Simulation summary

compound	space group	case	functional	remark	near-Fermi-level density of states (DOS, window half-width ≈ 0.4 eV) [states/eV per atom]
Ta2Nb3N5	Amm2	C substituting for N (site 1 of 3), 20% C	DFT-PBEsol	doubtful	0.320
Cd3S2Se	P-3m1	N substituting for S, 1 in 8	DFT (LDA)	-	0.363
Ti2WNbO8	No. 8	-	DFT-PBEsol	-	0.170
Ru2O3	No. 15	F replacing O (FO) (site 2 of 2), 16.7% F-doped	DFT-r2SCAN	-	0.462
Zn3Al5	P2/m	-	DFT-PBEsol	doubtful: the k-mesh, or the interpolation on it, may be too coarse	0.323
SnSi5C3Ge3	P1	Sb substituting for Ge (site 1 of 3), 1 in 6	DFT-r2SCAN	-	0.128
NbHfC2	No. 123	-	DFT-PBE	-	0.276
Al4AsPS3	P-6m2	-	PBE+D3	-	0.156